Calculated properties

Zn2Ge2P3Sb (C2) was studied in HSE06, where its VRH shear modulus G equals 46.42 GPa, its E_VRH equals 114.8 GPa, its Poisson's ratio (Hill) equals 0.237, its polycrystalline longitudinal elastic wave velocity v_l equals 5.394 km s⁻¹, its shear sound speed (polycrystalline) equals 3.167 km s⁻¹ and its Debye temperature from elastic wave velocities equals 373.0 K.